Simulation summary

A neutral S atom on Si's site in chlorine-terminated Si(110) surface (1.25 nm² cell) was studied in RPBE//r2SCAN+rVV10 (remark: r2SCAN+rVV10 missed its lab check; includes a rearrangement of the surface; includes the strain of a crowded layer; the dopant has lost some of that site's bonds), where its segregation energy from the sixth atomic layer to the third atomic layer (negative if favourable) equals -0.09 eV.